Simulation summary

evGW@r2SCAN run on WMo3SSe7 in Pm, Fe substituting for Mo (site 1 of 3), 1 in 12 (remark: doubtful) finished: calculated widest gap near the Fermi level = 0.759 eV, calculated gap between filled and empty levels = 0.759 eV
r2SCAN+D3(BJ)-ATM run on RbK5As2 in P3m1, neutral K vacancy (next to 3 As, 3 K and 3 Rb), 24-atom cell, from the pure elements finished: defect formation energy = 1.3 eV
optPBE-vdW run on RuCo2Ni2 in C2/m, (100) surface, 10.8 Å film (remark: doubtful: it includes the strain energy of another functional's geometry) finished: surface energy = 2.4 J/m2
LDA run on orthorhombic MgCd2SnO4 in Amm2, no. 38, neutral Mg(i) center, 32-atom supercell, referenced to the pure elements (remark: doubtful: it includes the strain energy of another functional's geometry) finished: defect formation energy = -0.4 eV
optB88-vdW run on hexagonal Y3Ir2AgIn3(10-10) surface in P-62m, no. 189, 19.7 Å thick film (remark: doubtful) finished: density of states within about 0.2 eV of the Fermi level = 0.586 states/eV per atom
r²SCAN run on tetragonal TaVSi2As2 in P4mm, no. 99, neutral Vac(Si) center, 24-site supercell finished: mean outward shift of the defect site's first shell of neighbours = -0.019 Å, largest shift of a host atom = 0.086 Å
r²SCAN run on Hf3SnSe6Te2, As(Te) center (next to 3 Hf) in a sheet, 1 out of 6 (remark: doubtful) finished: work function = 5.8 eV
PBEsol run on Fe3Ga2 in R-3m finished: density of states within about 0.2 eV of the Fermi level = 0.662 states/eV per atom, spin polarisation near the Fermi level = -38.42 %, shear modulus (Hill average) = 29.83 GPa, Young's modulus (Hill average) = 83.66 GPa, elastic constant C11 = 274.2 GPa, elastic constant C12 = 145.1 GPa